Rb2Sc2In2O7 (P-31m) / r²SCAN shifted to the HSE06 gap / static refractive index n(0): 1.89 / electronic contribution to the dielectric constant: 3.59 / refractive index n (λ = 589 nm): 1.94 / optical birefringence (λ → ∞): 0.053 / Δn at 589 nm: 0.061 / V-number: 29
C12H11ClN4O (P-1) / r²SCAN+rVV10 shifted to the HSE06 gap / static refractive index n(0): 1.82 / electronic contribution to the dielectric constant: 3.32 / refractive index n (λ = 589 nm): 1.88 / optical birefringence (λ → ∞): 0.400 / Δn at 589 nm: 0.476 / V-number: 17
tetragonal LiLa₂CuO₂Te₂ (P4̄m2, No. 115) / r²SCAN shifted to the HSE06 gap / static refractive index n(0): 2.55 / electronic contribution to the dielectric constant: 6.49 / refractive index n (λ = 589 nm): 2.73 / optical birefringence (λ → ∞): 0.053 / Δn at 589 nm: 0.078 / lowest photon energy with direct absorption coefficient α_dir ≥ 1 μm⁻¹: 2.81 eV
tetragonal RbTl₂ZnBr₅ (I4/mcm, No. 140) / r²SCAN+rVV10 shifted to the HSE06 gap / static refractive index n(0): 2.04 / electronic contribution to the dielectric constant: 4.17 / refractive index n (λ = 589 nm): 2.12 / optical birefringence (λ → ∞): 0.033 / Δn at 589 nm: 0.043 / V-number: 18
triclinic NiBrCl₂ (P1̄, No. 2) / r²SCAN+U+rVV10 shifted to the HSE06 gap / static refractive index n(0): 1.90 / electronic contribution to the dielectric constant: 3.59 / refractive index n (λ = 589 nm): 1.98 / optical birefringence (λ → ∞): 0.263 / Δn at 589 nm: 0.340 / lowest photon energy with direct absorption coefficient α_dir ≥ 1 μm⁻¹: 2.31 eV
rhombohedral BaSrAuI (R3m, No. 160) / r²SCAN+rVV10 shifted to the HSE06 gap / static refractive index n(0): 7.36 / electronic contribution to the dielectric constant: 54.2 / refractive index n (λ = 589 nm): 1.44 / optical birefringence (λ → ∞): 4.376 / Δn at 589 nm: 1.272 / lowest photon energy with direct absorption coefficient α_dir ≥ 1 μm⁻¹: 0.23 eV
hexagonal RbLuSe₂ (P6₃/mmc, No. 194) / r²SCAN+rVV10 shifted to the HSE06 gap / static refractive index n(0): 2.29 / electronic contribution to the dielectric constant: 5.23 / refractive index n (λ = 589 nm): 2.42 / optical birefringence (λ → ∞): 0.092 / Δn at 589 nm: 0.125 / V-number: 12
C12H12Na2O14Rb2 (P-1) / r²SCAN+rVV10 shifted to the HSE06 gap / static refractive index n(0): 1.56 / electronic contribution to the dielectric constant: 2.43 / refractive index n (λ = 589 nm): 1.57 / optical birefringence (λ → ∞): 0.074 / Δn at 589 nm: 0.078 / V-number: 64